Calculated properties

We ran vdW-DF-C09 on Sc₃Si₅ (P6̄2m, #189) and found that its mean density of states in a window of roughly ±0.2 eV centred on E_F is 0.393 states/eV per atom. When YZrZn4 (F-43m) (on the lattice of YZrAl4) is calculated with LDA, the mean density of states in a window of roughly ±0.2 eV centred on E_F is 1.268 states/eV per atom. We ran WC on Ti2RhPtPb2 (P-6m2) and found that its mean density of states in a window of roughly ±0.2 eV centred on E_F is 0.762 states/eV per atom. We ran r2SCAN on Ti6N (Cmmm) and found that its mean density of states in a window of roughly ±0.2 eV centred on E_F is 0.674 states/eV per atom. When ZrGe₂ (Fddd, #70) is calculated with HSE06, the mean density of states in a window of roughly ±0.2 eV centred on E_F is 0.267 states/eV per atom. When Nb4VCN4 (P-6m2) is calculated with r2SCAN-L, the mean density of states in a window of roughly ±0.2 eV centred on E_F is 0.319 states/eV per atom. When orthorhombic Cu₂GeSe₃ (Imm2, #44) is calculated with rev-vdW-DF2, the mean density of states in a window of roughly ±0.2 eV centred on E_F is 0.196 states/eV per atom. We ran WC on AgScO₂ (R3̄m, #166) and found that its mean density of states in a window of roughly ±0.2 eV centred on E_F is 0.893 states/eV per atom and its average electron speed at the Fermi level is 1.843 10⁵ m/s.